Task: estimate the ωB97M-V//ωB97X-D3(BJ) result for loss of NH2 from gas-phase GaH2(NH2)⁺ to form GaH2⁺ (remark: not checked against measurements).
Answer: dissociation energy at 0 K 1.76 eV

Q: What does ωB97M-V//ωB97X-D3(BJ) give for the gas-phase dissociation Co(allyl)(CO)3⁻ (rearranged) → Co(CO)3⁻ + allyl (remark: not checked against measurements; far from the other functionals; the double hybrid and the other functionals disagree)?
A: The dissociation energy at 0 K is 1.49 eV.

Q: What does ωB97M-V//ωB97X-D3(BJ) give for HfH2Cl⁺ → HfH2⁺ + Cl (gas phase) (remark: not checked against measurements)?
A: The dissociation energy at 0 K is 5.06 eV.

Task: estimate the ωB97M-V//ωB97X-D3(BJ) result for the reaction Re(OH)2⁺(g) → Re(OH)(g) + OH⁺(g) (remark: not checked against measurements; a ground state's spin is unsure).
Answer: dissociation energy at 0 K 9.90 eV

Q: What does ωB97M-V//ωB97X-D3(BJ) give for the gas-phase dissociation SiEt(NMe2)3⁺ → Si(NMe2)3 + C2H5⁺ (remark: not checked against measurements)?
A: The dissociation energy at 0 K is 4.59 eV.

Q: What does ωB97M-V//ωB97X-D3(BJ) give for the gas-phase dissociation WOCl4(SMe2)⁻ → WOCl4⁻ + Me2S (remark: not checked against measurements; far from the other functionals)?
A: The dissociation energy at 0 K is 0.46 eV.

Task: estimate the ωB97M-V//ωB97X-D3(BJ) result for the gas-phase dissociation SiCl2(NMe2)2⁺ → SiCl2(NMe2) + NMe2⁺ (remark: not checked against measurements; a ground state's spin is unsure; the ion is taken intact, though it has a lower isomer).
Answer: dissociation energy at 0 K 4.98 eV

Task: estimate the ωB97M-V//ωB97X-D3(BJ) result for the dissociation of ZrHCl⁻ into ZrCl and H⁻ in the gas phase (remark: not checked against measurements; a ground state's spin is unsure).
Answer: dissociation energy at 0 K 3.49 eV

Task: estimate the ωB97M-V//ωB97X-D3(BJ) result for the gas-phase dissociation CS⁺ → C⁺ + S (remark: not checked against measurements).
Answer: dissociation energy at 0 K 7.19 eV

Task: estimate the ωB97M-V//ωB97X-D3(BJ) result for the gas-phase dissociation Fe(O2CH)⁺ → Fe + O2CH⁺ (rearranged) (remark: not checked against measurements).
Answer: dissociation energy at 0 K 3.77 eV

Task: estimate the ωB97M-V//ωB97X-D3(BJ) result for the gas-phase dissociation SnMe(OH)2⁻ → SnMe(OH) + OH⁻ (remark: not checked against measurements).
Answer: dissociation energy at 0 K 2.99 eV

Task: estimate the ωB97M-V//ωB97X-D3(BJ) result for the gas-phase dissociation AlMe2(AsH3)⁻ → AlMe2⁻ + AsH3 (remark: not checked against measurements).
Answer: dissociation energy at 0 K 0.10 eV

Q: What does ωB97M-V//ωB97X-D3(BJ) give for the gas-phase dissociation ZnMe(OEt)⁺ → ZnMe + OEt⁺ (rearranged) (remark: not checked against measurements)?
A: The dissociation energy at 0 K is 1.08 eV.

Task: estimate the ωB97M-V//ωB97X-D3(BJ) result for the gas-phase dissociation Fe(allyl)2⁻ → Fe(allyl)⁻ + allyl (remark: not checked against measurements; a ground state's spin is unsure).
Answer: dissociation energy at 0 K 2.70 eV

Task: estimate the ωB97M-V//ωB97X-D3(BJ) result for the gas-phase dissociation ClO2F⁺ (in loosely held pieces) → ClO2⁺ + F (remark: not checked against measurements).
Answer: dissociation energy at 0 K 0.13 eV

Task: estimate the ωB97M-V//ωB97X-D3(BJ) result for the gas-phase dissociation Ti(NMe2)2(OH)⁻ → Ti(NMe2)(OH) + NMe2⁻ (remark: not checked against measurements; a ground state's spin is unsure; spin-contaminated).
Answer: dissociation energy at 0 K 3.06 eV